DFT results

## Cs4PF (Pmn21), (100) surface, 5.7 Å film
GGA-PBEsol results
surface energy: 0.13 J/m²

## tetragonal AlGa2PAs2(100) surface (No. 119), 4.0 Å film
PET-OMat-S (machine-learned potential) results
surface energy: 0.52 J/m²

## tetragonal Zr2CO(110) surface (No. 123), 9.2 Å film
SevenNet-l3i5 (machine-learned potential) results
surface energy: 1.16 J/m²

## rhombohedral SnPbTe2(11-20) surface (No. 166), 6.8 Å film
GGA-PBEsol results
surface energy: 0.49 J/m²

## tetragonal Sc2YN3(110) surface (No. 139), 9.3 Å film
GGA-PBE results
remark: doubtful: it includes the strain energy of another functional's geometry
surface energy: 0.91 J/m²

## monoclinic SnGeSiN4(100) surface (No. 11), 14.2 Å film
GGA-PBEsol results
surface energy: 1.90 J/m²

## TiGeSi (F222), (110) surface, 4.2 Å film
DFT-LDA results
remark: doubtful: it includes the strain energy of another functional's geometry
surface energy: 2.00 J/m²

## SnGe2Te3 (Cm), (010) surface, 4.3 Å film
PET-OMat-S (machine-learned potential) results
surface energy: 0.17 J/m²

## monoclinic Al7Co(010) surface (No. 12), 5.7 Å film
EAM (force field) results
surface energy: 1.43 J/m²

## orthorhombic MoW(100) surface (No. 65), 9.4 Å film
PET-OMat-S (machine-learned potential) results
surface energy: 3.53 J/m²

## rhombohedral Pt2Ti2GeSi(11-20) surface (No. 160), 4.2 Å film
r²SCAN results
remark: doubtful: it includes the strain energy of another functional's geometry
surface energy: 2.07 J/m²

## tetragonal AgLaSb2(100) surface (No. 129), 6.6 Å film
r²SCAN results
remark: doubtful: it includes the strain energy of another functional's geometry
surface energy: 0.97 J/m²

## B27 TiSi(001) surface, 5.0 Å film
rev-vdW-DF2 results
remark: doubtful: it includes the strain energy of another functional's geometry
surface energy: 2.63 J/m²

## CuPt-ordered GaInP2(11-20) surface (No. 160), 8.1 Å film
PBEsol+D3(BJ) results
remark: doubtful: it includes the strain energy of another functional's geometry
surface energy: 0.95 J/m²

## low quartz (SiO2), (10-10)-oriented surface, 10.0 Å film
GGA-PBE results
remark: doubtful: it includes the strain energy of another functional's geometry
surface energy: 1.98 J/m²
experiment: surface energy = 1.03 J/m² (quartz, single crystal, (10-10) face, fracture surface energy, may include dissipation, double cantilever beam cleavage)

## monoclinic In3PAsSb(010) surface (No. 8), 6.5 Å film
PW91 results
remark: doubtful: it includes the strain energy of another functional's geometry
surface energy: 0.47 J/m²

## cubic PtAg3(111) surface (No. 221), 6.9 Å film
DFT-LDA results
surface energy: 1.49 J/m²

## orthorhombic In2Sr4PN(010) surface (No. 38), 3.9 Å film
r2SCAN+SOC results
remark: doubtful: it includes the strain energy of another functional's geometry
surface energy: 0.63 J/m²

## CoNbO4 (C2/m), (100) surface, 11.5 Å film
BLYP results
remark: doubtful: it includes the strain energy of another functional's geometry
surface energy: 1.23 J/m²

## rhombohedral TaNaN2(11-20) surface (No. 166), 9.3 Å film
SevenNet-0 (machine-learned potential) results
surface energy: 1.32 J/m²

## cubic NiNbSi(110) surface (No. 216), 9.8 Å film
PBE+rVV10L results
remark: doubtful: it includes the strain energy of another functional's geometry
surface energy: 1.96 J/m²

## D019 MgCd3 (P63/mmc), (0001) surface, 10.1 Å film
r²SCAN results
remark: doubtful: it includes the strain energy of another functional's geometry
surface energy: 0.49 J/m²

## trigonal SiC(11-20) surface (No. 156), 7.7 Å film
Tersoff (force field) results
surface energy: 2.33 J/m²
experiment: SiC (hexagonal, P63mc): mean surface energy = 3 J/m²

## WMoSi4 (Cmmm), (010) surface, 11.7 Å film
SevenNet-l3i5 (machine-learned potential) results
surface energy: 1.74 J/m²

## hcp Ru(10-10) surface (No. 194), 14.0 Å film
PET-OMAD-S (machine-learned potential) results
surface energy: 3.19 J/m²

## rhombohedral Al2Ga3NP4(11-20) surface (No. 160), 5.6 Å film
GGA-PBE results
remark: doubtful: it includes the strain energy of another functional's geometry
surface energy: 0.72 J/m²

## CuBiOTe (P4/nmm), (100) surface, 4.1 Å film
r²SCAN results
remark: doubtful: it includes the strain energy of another functional's geometry
surface energy: 0.33 J/m²

## orthorhombic PdCo2(100) surface (No. 71), 6.5 Å film
vdW-DF results
remark: doubtful: it includes the strain energy of another functional's geometry
surface energy: 1.90 J/m²

## ScAlO3 (R-3), (11-20) surface, 10.0 Å film
r²SCAN results
surface energy: 1.67 J/m²

## Na6ZnGe2 (C2/m), (010) surface, 7.8 Å film
r²SCAN results
surface energy: 0.52 J/m²

## rhombohedral NbNaO3(11-20) surface (No. 161), 10.8 Å film
DFT-LDA results
surface energy: 1.17 J/m²

## monoclinic Ga3AlAs2Bi2(010) surface (No. 8), 10.8 Å film
GGA-PBE results
surface energy: 0.38 J/m²